TaNbAu intermetallic in P4/nmm, tetragonal | PBEsol | volume per atom: 17.4 Å^3/atom
yttrium palladium silicide YPd2Si in Pnma, orthorhombic | r2SCAN | volume per atom: 17.5 Å^3/atom
InGa3O6 in P-1 | r²SCANh | volume per atom: 11.3 Å^3/atom
titanium iron silicide Ti2Fe3Si in Immm, orthorhombic | r²SCAN+rVV10 | volume per atom: 11.7 Å^3/atom
Ba2PdPt intermetallic in P21/m, monoclinic | r2SCAN | volume per atom: 30.0 Å^3/atom
GeHfSc2Se6 in R-3, rhombohedral | r2SCAN | volume per atom: 25.4 Å^3/atom
LaSc(BO3)2 in P21 | r2SCAN | volume per atom: 11.1 Å^3/atom
OsPSb in P21/c, monoclinic | r²SCAN+rVV10 | volume per atom: 17.9 Å^3/atom
As6S5 in P1, triclinic | r²SCAN+rVV10 | volume per atom: 25.7 Å^3/atom
Lu3Y4Pd4 intermetallic in P4/mbm, tetragonal | r2SCAN | volume per atom: 24.2 Å^3/atom
MgAuIn intermetallic in F-43m, cubic | PBEsol | volume per atom: 22.1 Å^3/atom
Y12ScMg45 intermetallic in R3m, rhombohedral | r2SCAN | volume per atom: 24.9 Å^3/atom